Computed values

Compound, Symmetry, Case, Functional, Remark, Result
TeSe, P4/mmm, "(110) surface, 14.3 Å film", PW91, doubtful, density of states within about 0.2 eV of the Fermi energy 0.670 states/eV per atom
TiTaSi4, "F222, no. 22", "(110)-oriented surface, 8.3 Å film", LDA, -, density of states within about 0.2 eV of the Fermi energy 0.571 states/eV per atom
ordered MoS0.25Te1.75, "Pm, no. 6", "freestanding sheet, 1 layer", vdW-DF-cx, -, density of states within about 0.2 eV of the Fermi energy 0.317 states/eV per atom
hcp Cu, -, "(0001)-oriented surface, 16.5 Å film", WC, -, density of states within about 0.2 eV of the Fermi energy 0.340 states/eV per atom
MoPt2-type VPt2, "Immm, no. 71", "(001)-oriented surface, 4.2 Å film", r2SCAN, -, density of states within about 0.2 eV of the Fermi energy 1.644 states/eV per atom
TaN, -, "(10-10) film, about 8 Å thick, with Nb for the outermost Ta", PBE, -, density of states within about 0.2 eV of the Fermi energy 0.424 states/eV per atom
W, Im-3m, "(110) surface, 11.3 Å film", PBE, -, density of states within about 0.2 eV of the Fermi energy 0.718 states/eV per atom
Ru, -, "(11-20)-oriented surface, 6.8 Å film", PBEsol, -, density of states within about 0.2 eV of the Fermi energy 1.472 states/eV per atom
Co2NiAl, I4/mmm, "(100) surface, 7.1 Å film", PBE, -, density of states within about 0.2 eV of the Fermi energy 1.302 states/eV per atom; spin polarization around the Fermi energy -64.44 %; maximum spin magnetic moment on a single atom 1.471 μB
β-MoB2, "R-3m, no. 166", -, r2SCAN, -, density of states within about 0.2 eV of the Fermi energy 0.302 states/eV per atom
Sn2CGe, "Pmn21, no. 31", "(100)-oriented surface, 5.8 Å film", PBEsol, -, density of states within about 0.2 eV of the Fermi energy 0.644 states/eV per atom
L11 NiCu, R-3m, "(11-20) surface, 6.3 Å film", PBE, -, density of states within about 0.2 eV of the Fermi energy 1.103 states/eV per atom; spin polarization around the Fermi energy -55.59 %; maximum spin magnetic moment on a single atom 0.557 μB
PdNiGe2, Pmn21, -, r2SCAN, -, density of states within about 0.2 eV of the Fermi energy 0.267 states/eV per atom
FeSb2, Pnnm, -, PBEsol, doubtful, density of states within about 0.2 eV of the Fermi energy 0.492 states/eV per atom
ScB2, -, "(11-20) thin film, about 11 Å thick, with Hf for the outermost Sc", PBEsol, -, density of states within about 0.2 eV of the Fermi energy 0.417 states/eV per atom
WMo, Imma, "(001) surface, 13.5 Å film", r2SCAN, doubtful, density of states within about 0.2 eV of the Fermi energy 0.608 states/eV per atom